Simulation summary

Q: What does rev-vdW-DF2 give for the reaction RhI3* → RhI2* + I* on Rh(111) (remark: this method missed its lab check)?
A: The transition-state energy relative to the adsorbed reactant is 0.23 eV and the transition-state level on the energy profile, with the gas-phase reactant as zero is -6.40 eV.

Q: What does r2SCAN+rVV10 on rev-vdW-DF2 geometries give for an ordered monolayer of the alcohol C8H18O (R-OH → RO* + H*, R = octyl, H* on a surface anion) on pristine (001) facet of monoclinic-phase WO₃ (2-molecule cell, 3.69 molecules/nm²) (remark: this kind of calculation missed its lab check; such changes were mostly too negative; protons moved, so the layer isn't quite the equation's product)?
A: The work function change upon coating (vacuum level shift, no band bending) is -1.83 eV.

Q: What does r2SCAN-D4//ωB97X-D3(BJ) give for the exchange reaction Rh(CH₂CHCH₂)₃(g) + AlH(CH₃)₂(g) → RhH(CH₂CHCH₂)₂(g) + Al(CH₂CHCH₂)(CH₃)₂(g) (remark: not checked against measurements)?
A: The enthalpy of reaction at 298 K is 2.1 kJ mol⁻¹.

Q: What does DFT-LDA give for the 8-formula-unit anatase TiO₂ cell containing 2 Sc_Ti and 1 oxygen vacancy (V_O) (lowest-energy config. found, stress σ = 0) (remark: the same calculation in r2SCAN+rVV10 missed its lab check; the anatase cell is probably only metastable; the anatase cell is partly reconstructed; these methods wrongly put other TiO2 phases below rutile)?
A: The ΔE vs. rutile is -34.5 meV per formula unit.

Task: estimate the HSE06 on r2SCAN geometries result for a Zn atom (bonded to 4 O at 1.92 to 2.06 Å) in amorphous indium gallium zinc oxide with an atomic ratio of In:Ga:Zn = 1:1:4 (no defects, quench #4) (remark: such values missed their lab check; a learned potential made the glass).
Answer: ⁶⁷Zn quadrupolar coupling constant C_Q -20.4 MHz

Task: estimate the r2SCAN+rVV10 result for a free-standing (101) film of 5 cation layers cut from tetragonal (P42/nmc) HfO2 (indexed on a 3.6 × 3.6 × 5.2 Å cell, with 2 × (O replaced by 2 F) on each face per 45 Å² cell) (remark: not checked against measurements; it may have no barrier to the lower form; only metastable).
Answer: cation interlayer distance d_1,2, counted from the surface and averaged over the two sides of the slab 3.023 Å and cation interlayer distance d_2,3, counted from the surface and averaged over the two sides of the slab 2.977 Å

Task: estimate the rev-vdW-DF2 result for HCOOH on TiN(111) covered by a full layer of O at the positions the next N atoms would take (intact molecule, surface coverage 1.08 nm^-2) (remark: not checked against measurements; an idealized termination; at best metastable, as a reacted form is lower in r2SCAN+rVV10; a bond of the surface opens).
Answer: E_slab+ads − E_slab − E_ads,free -0.58 eV

Q: What does r2SCAN-D4//ωB97X-D3(BJ) give for the gas-phase protolysis Ru(CH3)Cp(CO)2 + HCl → RuCpCl(CO)2 + CH4 (remark: the same calculation in ωB97M-V missed its lab check on transition metals' reaction enthalpies)?
A: The enthalpy of reaction at 298 K is -96.0 kJ mol⁻¹.

Q: What does r2SCAN meta-GGA give for oxygen vacancy with incorporated hydrogen near the interface between amorphous HfO₂ and the amorphous InGa₃Zn₂O₈ beneath it (distance from interface 2 into the amorphous HfO₂: 0.1 Å) (remark: one site in one model; not checked against measurements)?
A: The binding energy of H relative to a free H atom (positive if bound), charge state +1 before and after binding is 2.82 eV.

Q: What does r2SCAN+rVV10 with HSE06 band edges give for a Ru substitutional on Cd in wurtzite CdSe in P6₃mc (best-case growth conditions for incorporation, μ_Ru = 0 eV and μ_Cd = -0.63 eV with the elemental standard states as zero) (remark: an unsure finite-size correction; not checked against measurements)?
A: The ΔEf(q = +3) with the Fermi energy at the VBM is 1.65 eV.

Q: What does r2SCAN+rVV10 give for the reaction O-H* + SiMe3(OEt) → O-SiMe2(OEt)* + CH4 (first ligand exchange) on amorphous SiO2 with 4.1 OH per nm² (1.45 nm² cell) (remark: one patch of a glass that a learned potential made; the saddle covers only part of the step)?
A: The Bader charge of the reacting O atom at the transition state is -1.54 e, the Bader charge of the reacting H atom at the transition state is 0.36 e, the Bader charge of the reacting Si atom at the transition state is 3.01 e and the Bader charge of the reacting C atom at the transition state is -0.63 e.

Q: What does r2SCAN+rVV10 give for the reaction CH3* + H* → CH2* + H2(g) (elimination from an adsorbed fragment; the group's H leaves with the other site's H) at two bonded surface atoms (Ga-CH3 and N-H) on GaN (101̄0) surface, otherwise clean (cell cross-section 1.32 nm² parallel to the surface) (remark: not checked against measurements)?
A: The Ea is 4.55 eV.

Task: estimate the HSE06 hybrid DFT result for an O vacancy with added N near the interface of amorphous Al2O3 on amorphous InGaZnO4 (2.5 Å into the amorphous InGaZnO4 from interface 2) (remark: one site in one model; shallow levels aren't counted; includes a wider rearrangement of the stack).
Answer: stable charge state at the VBM of amorphous InGaZnO₄ 3 e and charge state of lowest formation energy at the conduction band minimum of amorphous InGaZnO₄ -1 e

Task: estimate the r2SCAN meta-GGA result for polar orthorhombic (Pca21) Hf₀.₅Zr₀.₅O₂ with Sc on 6.25% of the cation sites and compensating vacancies on 1.56% of the O sites (biaxially strained (+1%) (001) film, one Hf₁₅Zr₁₅Sc₂O₆₃ special quasi-random supercell, monodomain state, direction 1 the long axis and direction 3 the polar axis, with P measured from fluorite) (remark: not checked against measurements).
Answer: stress-form piezoelectric constant (e33) -1.51 C/m2, stress-form piezoelectric constant (e31) -2.21 C/m2, stress-form piezoelectric constant (e32) -1.63 C/m2, stress-form piezoelectric constant (e15) -0.40 C/m2 and stress-form piezoelectric constant (e24) 0.57 C/m2

Task: estimate the r2SCAN+rVV10 result for CH2F2 adsorbed on bare Ge(100), with buckled dimers (p(2×2)) (coverage 0.78 per nm², intact).
Answer: surface distortion energy 0.01 eV, ΔE_def of the adsorbate 0.01 eV, interaction energy of the deformed adsorbate and surface -0.35 eV, ΔEc,nl on adsorption (nonlocal dispersion term) -0.17 eV, ΔE_ZPE on adsorption 0.02 eV and highest adsorbate harmonic frequency 3124 cm^-1

Q: What does transition-state theory with Eckart tunneling on r2SCAN-D4//ωB97X-D3(BJ) give for the gas-phase reaction Si(CH3)2(N(CH3)2)2 + Si(OH)2(OSiH3)2 → Si(CH3)2(N(CH3)2)(OSi(OH)(OSiH3)2) + HN(CH3)2 (second reactant: a molecular model of a geminal silanol; surface modeled: silica) (remark: not checked against measurements; part of the path wasn't followed, so the barrier may be higher)?
A: The log₁₀ of the rate coefficient in cm³ molecule⁻¹ s⁻¹ at 100 °C in the high-pressure limit is -21.7, the log₁₀ of the rate coefficient in cm³ molecule⁻¹ s⁻¹ at 200 °C in the high-pressure limit is -20.9, the log₁₀ of the rate coefficient in cm³ molecule⁻¹ s⁻¹ at 300 °C in the high-pressure limit is -20.4 and the log₁₀ of the rate coefficient in cm³ molecule⁻¹ s⁻¹ at 400 °C in the high-pressure limit is -20.0.

Q: What does r2SCAN ΔSCF on r2SCAN+rVV10 geometries give for a surface Ru atom (bonded to 9 Ru, and to C and Al of the adsorbate; 0.1 Å above the adsorbate-free surface's top heavy atom; one of 2 alike) beside intact adsorbed AlEt3 on bare Ru(0001) (coverage 0.99 per nm²) (remark: its lab check passed, but had no case like this; partly dissociated, with a bond stretched by over 18%)?
A: The Ru 3d5/2 binding energy (referenced to the Fermi level, calibrated to one measured line) is 279.74 eV, the Ru 3d5/2 CLS relative to the substrate component is -0.26 eV, the initial-state Ru 3d5/2 chemical shift referenced to the substrate signal is -0.29 eV and the relaxation contribution to the Ru 3d5/2 chemical shift with respect to the substrate peak is 0.03 eV.

Q: What does r2SCAN meta-GGA give for layered hexagonal (held flat) AlN with Li on 16.7% of the cation sites and V on 16.7% of the cation sites (stress-free, one quasi-random Al32Li8V8N48 cell) (remark: not checked against measurements; a structure wasn't relaxed in its final electronic state; a structure has almost no gap, so the k-mesh may be too coarse; an electronic state is unsure; sensitive to the k-mesh or electronic state)?
A: The ΔE vs. wurtzite (B4) is 39.1 meV per formula unit.

Q: What does optB88-vdW//rev-vdW-DF2 give for the reaction C2H4* → CH2CH* + H* on Si-terminated ZrSi2(021) (axes c < a < b) (remark: the same calculation in rev-vdW-DF2 missed its lab check; the barrier may be too low, as DFT didn't follow the whole path)?
A: The transition-state energy relative to the adsorbed reactant is 0.92 eV and the transition-state level on the energy profile, with the gas-phase reactant as zero is -0.25 eV.

Task: estimate the HSE06-D3(BJ)//r2SCAN+rVV10 result for the reaction [C4H9O3P]H* + HfCl4 → [C4H9O3P]HfCl3* + HCl at a full inhibitor layer of butylphosphonic acid (bound by BuPO3H2 + H* → PC4H10O3* + H2; 5.1 per nm²) on Si(100)-(2×1):H with one H per dimer atom (cell footprint 1.18 nm²) (remark: not checked against measurements; a chelated product may be lower).
Answer: E(separated products) − E(separated reactants) 1.99 eV

Q: What does a collision-limit estimate on ωB97M(2)//PBE0-D3(BJ) give for the gas-phase reaction AlCl2(iPr-amd) → AlCl2 + iPr-amd (iPr-amd: N,N'-diisopropylacetamidinato) (remark: not checked against measurements)?
A: The log10 k∞ (s⁻¹), upper bound, 200 °C is -38.3, the log10 k∞ (s⁻¹), upper bound, 300 °C is -28.0 and the log10 k∞ (s⁻¹), upper bound, 400 °C is -20.7.

Q: What does a collision-limit estimate on ωB97M(2)//PBE0-D3(BJ) give for the gas-phase reaction SeH(NHtBu) → SeH + NHtBu (remark: not checked against measurements)?
A: The log10 k∞ (s⁻¹), upper bound, 200 °C is -7.1, the log10 k∞ (s⁻¹), upper bound, 300 °C is -2.7 and the log10 k∞ (s⁻¹), upper bound, 400 °C is 0.4.

Q: What does r2SCAN on r2SCAN+rVV10 geometries give for a C atom (bonded to 2 N, and to Si of the surface) of intact adsorbed 1,3-dimethylimidazol-2-ylidene on Si₀.₅Ge₀.₅(100)-(2×1) slab whose dimer atoms each carry one H (surface coverage 0.82 nm⁻²) (remark: one random arrangement of the alloy; at best metastable, as a reacted form is lower; a bond of the surface opens; less sure, as electrons probably drifted into a level that the hole pulls down)?
A: The Bader charge of C with the core hole (hole charge included) is -0.34 e and the screening electrons gained by the adsorbate with the core hole (Bader count, which overstates charge transfer) is 0.36.

Q: What does optB88-vdW on rev-vdW-DF2 geometries give for an ordered monolayer of the phosphonic acid C4H11O3P (R-PO(OH)2 → RPO3H* + ½ H2, R = butyl) on pristine Co(0001) (1-molecule cell, 3.17 molecules/nm²) (remark: not checked against measurements; uncertain by about 0.2 μB)?
A: The FM slab spin moment difference, coated minus uncoated is 0.0 μB per molecule.